First-principles data

| Compound | Symmetry | Case | Theory | Remark | Result |
|---|---|---|---|---|---|
| In2AlNAs2 | Imm2 | - | PBEsol | - | wavenumber of the lowest-lying optical phonon at the Brillouin zone centre (negative if imaginary) 43.05 cm^-1 |
| RhLa2CaO6 | No. 148 | (0001)-plane biaxial strain: -1.5% | r2SCAN | - | magnetization M 0.10 μB per atom |
| AlAg6Mg | No. 123 | - | r2SCAN | without LO-TO splitting | maximum zone-center phonon frequency (no LO-TO splitting) 223 cm^-1 |
| Zn3Au5 | No. 123 | - | r2SCAN-L | doubtful: it includes the strain energy of another functional's geometry | formation energy -0.14 eV/atom |